DFT results

Q: What does harmonic transition-state theory on r²SCAN+rVV10//rev-vdW-DF2 give for the reaction COOH* → CO* + OH* on Si-terminated hexagonal MoSi2(10-11) (remark: the same calculation in rev-vdW-DF2 missed its lab check on barriers; the surface itself rearranges)?
A: The base-10 logarithm of the forward reaction rate constant in s⁻¹ at 200 °C is 2.8, the base-10 logarithm of the forward reaction rate constant in s⁻¹ at 300 °C is 4.7 and the base-10 logarithm of the forward reaction rate constant in s⁻¹ at 400 °C is 5.9.

Q: What does harmonic transition-state theory on rev-vdW-DF2 give for the reaction CF3C(O)2CHC(CF3)O* → hfac* + O* on Ir(111) (hfac: hexafluoroacetylacetonate) (remark: this method missed its lab check on barriers)?
A: The base-10 logarithm of the forward reaction rate constant in s⁻¹ at 200 °C is 6.0, the base-10 logarithm of the forward reaction rate constant in s⁻¹ at 300 °C is 7.2, the base-10 logarithm of the forward reaction rate constant in s⁻¹ at 400 °C is 8.1 and the log10(k_rev/s⁻¹) at 300 °C, per site at unit coverages is 5.2.

Task: estimate the harmonic transition-state theory on optB88-vdW//rev-vdW-DF2 result for the dissociation of adsorbed SiHCl3 into adsorbed SiCl3 and H on Mo(111) (remark: the same calculation in rev-vdW-DF2 missed its lab check on barriers; it probably has a faster way to split; the saddle is mainly another motion than the bond's breaking; further bonds break past the saddle).
Answer: base-10 logarithm of the forward reaction rate constant in s⁻¹ at 200 °C 12.5, base-10 logarithm of the forward reaction rate constant in s⁻¹ at 300 °C 12.5, base-10 logarithm of the forward reaction rate constant in s⁻¹ at 400 °C 12.5, log10(k_rev/s⁻¹) at 300 °C, per site at unit coverages -8.1 and log10 of the reactive sticking coefficient at 300 °C 0.0

Q: What does harmonic transition-state theory on RPBE//rev-vdW-DF2 give for the H-elimination step cyclo[C(CHCH2)CHCHCHCHCH]* → cyclo[C(CHCH)CHCHCHCHCH]* + H* on an Ru(10-11) slab?
A: The base-10 logarithm of the forward reaction rate constant in s⁻¹ at 200 °C is 9.3, the base-10 logarithm of the forward reaction rate constant in s⁻¹ at 300 °C is 10.0, the base-10 logarithm of the forward reaction rate constant in s⁻¹ at 400 °C is 10.5, the log10(k_rev/s⁻¹) at 300 °C, per site at unit coverages is 7.5 and the log10 of the reactive sticking coefficient at 300 °C is 0.0.

Task: estimate the harmonic transition-state theory on rev-vdW-DF2 result for splitting of chemisorbed CH3CHCH2 into adsorbed CH3CCH2 and a hydrogen adatom on Al-terminated θ-CuAl2(001) (remark: this method missed its lab check on barriers).
Answer: base-10 logarithm of the forward reaction rate constant in s⁻¹ at 200 °C 1.0, base-10 logarithm of the forward reaction rate constant in s⁻¹ at 300 °C 3.2, base-10 logarithm of the forward reaction rate constant in s⁻¹ at 400 °C 4.7, log10(k_rev/s⁻¹) at 300 °C, per site at unit coverages 3.2 and log10 of the reactive sticking coefficient at 300 °C -5.1

Task: estimate the harmonic transition-state theory on RPBE//rev-vdW-DF2 result for the reaction Rh(acac)(CO)2* → Rh(acac)(CO)* + CO* on Rh(111) precovered with 6.4 CH3 per nm² (1.57 nm² cell, acac: acetylacetonate) (remark: may be too fast, as any rise to the separated fragments isn't counted).
Answer: base-10 logarithm of the forward reaction rate constant in s⁻¹ at 200 °C 10.8, base-10 logarithm of the forward reaction rate constant in s⁻¹ at 300 °C 11.1, base-10 logarithm of the forward reaction rate constant in s⁻¹ at 400 °C 11.4 and log10 of the reactive uptake coefficient at 300 °C, excluding site blocking by the layer -6.1

Q: What does harmonic transition-state theory on rev-vdW-DF2 give for the reaction Mo((CH3)3CN)2N* → Mo((CH3)3CN)2* + N* on Mo/N-terminated β-Mo2N(001) (remark: this method missed its lab check on barriers; the program warned about an electronic state)?
A: The base-10 logarithm of the forward reaction rate constant in s⁻¹ at 200 °C is 5.7, the base-10 logarithm of the forward reaction rate constant in s⁻¹ at 300 °C is 7.1, the base-10 logarithm of the forward reaction rate constant in s⁻¹ at 400 °C is 8.1 and the log10(k_rev/s⁻¹) at 300 °C, per site at unit coverages is 0.4.

Task: estimate the harmonic transition-state theory on optB88-vdW//rev-vdW-DF2 result for Al(acac)(CH3)2* → Al(CH3)2* + acac* on the Al/Co-terminated CoAl(110) surface (acac: acetylacetonate) (remark: the same calculation in rev-vdW-DF2 missed its lab check on barriers; the program warned about an electronic state; only an estimate, as no saddle converged).
Answer: base-10 logarithm of the forward reaction rate constant in s⁻¹ at 200 °C 3.2, base-10 logarithm of the forward reaction rate constant in s⁻¹ at 300 °C 5.1, base-10 logarithm of the forward reaction rate constant in s⁻¹ at 400 °C 6.5, log10(k_rev/s⁻¹) at 300 °C, per site at unit coverages 8.8 and log10 of the reactive sticking coefficient at 300 °C -0.5